First-principles data

- SrGa4 (space group Fmmm, #69): BEEF-vdW (remark: doubtful) N(E) within ~0.4 eV of E_F 0.263 states/eV per atom
- Sc2PS (space group P4/mmm): HSE06 hybrid DFT N(E) within ~0.4 eV of E_F 0.274 states/eV per atom
- CrCo4 (space group I4/m, #87): r2SCAN+rVV10 (remark: doubtful) N(E) within ~0.4 eV of E_F 1.037 states/eV per atom, spin polarization near E_F -58.85 %, maximum local spin moment 2.731 μB
- InGa5N5Sb (space group P3m1): HISS N(E) within ~0.4 eV of E_F 0.075 states/eV per atom